Computed values

## InTi3C2 MAX phase, Os in dilute solid solution
DFT-r2SCAN results
solution energy of Os: 0.72 eV
dissolution energy of osmium at saturation: 0.96 eV
misfit volume of Os: -3.9 Å3